Computed values

compound & symmetry & case & method & remark & result & measured \\
\hline
C6F6 & No. 14 & - & r2SCAN+D3(BJ) & doubtful & hole mass (harmonic mean over directions) 3.875 m_e & - \\
rutile SnO2 & P42/mnm & - & LDA & - & hole mass (harmonic mean over directions) 1.373 m_e & - \\
K3Cl2Br & No. 164 & - & TPSS & doubtful & hole mass (harmonic mean over directions) 2.108 m_e & - \\
AgGaCl4 (silver tetrachlorogallate) & No. 2 & - & PBEsol+D3(BJ) & doubtful & hole mass (harmonic mean over directions) 4.915 m_e & - \\
C2F3N & No. 14 & at 1.5 GPa & r2SCAN+D3(BJ) & doubtful & hole mass (harmonic mean over directions) 5.371 m_e & - \\
Na3Ba3Sb2Bi & No. 189 & - & r2SCAN & - & hole mass (harmonic mean over directions) 0.283 m_e & - \\
Ga5AlP3As3 & No. 156 & - & r2SCAN-L & - & hole mass (harmonic mean over directions) 0.210 m_e & - \\
Na2AuGaF6 & No. 12 & - & LDA & doubtful & hole mass (harmonic mean over directions) 3.930 m_e & - \\
CdHgZn4Se6 & P3m1 & - & HLE16 & - & hole mass (harmonic mean over directions) 0.553 m_e & - \\
Hf3Si3N8 & No. 146 & biaxial ε∥ = +1.5%, (0001) plane & PBEsol & - & hole mass (harmonic mean over directions) 1.807 m_e; energy relative to the unstrained cell 4.710 meV/atom; mean in-plane stress, positive in tension 4.347 GPa & - \\
Zr2HfS2Se4 & No. 156 & - & r2SCAN+rVV10 & - & hole mass (harmonic mean over directions) 0.288 m_e & - \\
RbHg2GaTe4 & No. 23 & - & MGGAC & - & hole mass (harmonic mean over directions) 1.097 m_e & - \\
MgCd2Zn3S6 & No. 156 & biaxial ε∥ = +2%, (11-20) plane & r2SCAN & - & hole mass (harmonic mean over directions) 0.610 m_e; energy relative to the unstrained cell 6.220 meV/atom; mean in-plane stress, positive in tension 2.378 GPa & - \\
MgVO2 & C2/m & - & MS-PBEl & doubtful & hole mass (harmonic mean over directions) 2.933 m_e & - \\
Na2CdSiSeS3 & No. 3 & - & PBEsol & - & hole mass (harmonic mean over directions) 0.940 m_e; energy relative to the Cm order -0.136 meV/atom & - \\
K2LiAgBr2Cl2 & No. 25 & - & PBEsol & - & hole mass (harmonic mean over directions) 1.082 m_e; median energy of the optical transitions 8.358 eV & - \\
hexagonal diamond Si & P63/mmc & +0.75% shear strain between [11-20] and [0001] & LDA & - & hole mass (harmonic mean over directions) 0.261 m_e & unstrained Si (Fd-3m): hole mass 0.49 m_e (300 K) \\
Li3SbO4 (lithium orthoantimonate) & No. 139 & - & r2SCAN & - & hole mass (harmonic mean over directions) 1.242 m_e & - \\
AgF2H & No. 166 & biaxial ε∥ = +2%, (0001) plane & rSCAN & doubtful & hole mass (harmonic mean over directions) 5.054 m_e & - \\
SrNb2S6 & No. 162 & - & LDA & - & hole mass (harmonic mean over directions) 0.565 m_e & - \\
RbHgTlCl6 & No. 149 & constrained to the CsHgTlCl6 lattice & PBEsol & doubtful & hole mass (harmonic mean over directions) 4.415 m_e & - \\
face-centered cubic argon & - & - & rMGGAC & doubtful & hole mass (harmonic mean over directions) 3.821 m_e & - \\
SnPt2Se6 & No. 12 & - & LDA & - & hole mass (harmonic mean over directions) 0.415 m_e & - \\
YNaGe2S4 & P2/m & - & SCAN+rVV10 & - & hole mass (harmonic mean over directions) 0.481 m_e & - \\